Calculated properties

Crystal & Space group & System & Functional & Remark & Result & experiment \\
\hline
PbSnSe$_{2}$(100) surface & #129 & 8.7 Å thick & PBE & - & computed band-gap energy 0.8 eV & - \\
SnSi$_{4}$C$_{5}$ & #156 & point defect Va$_{Si}^{0}$ (site 4 of 4), supercell size: 30 atoms, reference: pure elements & PBE & - & formation energy 7.3 eV & - \\
HfWO$_{4}$(010) surface & #65 & 3.5 Å thick & r2SCAN & - & γ$_{surf}$ 1.3 J/m² & - \\
HfZrC$_{2}$(11-20) surface & #166 & 6.6 Å thick & PBE & - & work function Φ 3.2 eV & - \\
orthorhombic PdSe$_{2}$(100) surface & - & 9.5 Å thick & r2SCAN & - & average DOS within approximately ±0.2 eV of the Fermi level 0.394 states/eV per atom & - \\
Al6P4SbAs & Cm & - & PBE & doubtful & effective mass of electrons 0.32 m_e & - \\
Ge$_{9}$Si & #8 & point defect Va$_{Ge}^{0}$ (site 5 of 9), simulation box of 30 atoms & LDA & - & computed energy gap between occupied and unoccupied states 0.000 eV & - \\
ScIn$_{2}$AlN$_{4}$ & #12 & point defect Va$_{Sc}^{0}$, supercell size: 32 atoms, reference: pure elements & PBE & doubtful: it includes the strain energy of another functional's geometry & formation energy 8.5 eV & - \\
TaNbCN & #160 & point defect O$_{N}$, O doping level: 25% & PBEsol & - & average DOS within approximately ±0.4 eV of the Fermi level 0.323 states/eV per atom & - \\
Bi3SbSe2Te4 & - & neutral Te vacancy (next to 1 Bi and 2 Sb) in a sheet, 20-atom cell & PBE & doubtful & valence band maximum below the vacuum level 5.1 eV & - \\
Y3Sc4InN8 & Pm & neutral Sc vacancy (site 3 of 4), 32-atom cell, from the pure elements & PBE & - & formation energy 8.6 eV & - \\
CdZnSeTe & Cm & neutral Cd-on-Te antisite (site 2 of 3), 24-atom cell, from the pure elements & RPBE & doubtful: it includes the strain energy of another functional's geometry & formation energy 2.4 eV & - \\
Cd$_{5}$S$_{2}$SeTe$_{2}$(11-20) surface & #160 & 8.7 Å thick & LAK & - & computed lowest direct band-gap energy E$_{dir}$ 1.936 eV & - \\
cubic GaAs & - & - & PBE0 & - & computed band-gap energy 1.6 eV & band gap 1.42 eV (300 K, bulk) \\
HfSSe & #156 & nanosheet, 2-layer-thick film & LDA & - & computed band-gap energy 0.4 eV & - \\
GaAl$_{5}$N$_{6}$ & #8 & point defect Ga$_{Al}^{0}$ (site 2 of 5), supercell size: 36 atoms, reference: pure elements & SevenNet-l3i5+D3(BJ) (machine-learned potential) & - & formation energy 1.9 eV & - \\